First-principles data

## bare w-ZnO(10-10), Cl atom (bonded to 2 Zn of the surface) of reacted HCl (split into Cl (on Zn) and H (on O)), adsorption density 0.75 nm⁻²
HSE06 ΔSCF on r2SCAN+rVV10 geometries results
remark: its lab check passed, but had no case like this; other products may be lower
Cl 2p3/2 core ionization energy (relative to the vacuum level of the surface with no adsorbate, calibrated using one experimental peak): 203.74 eV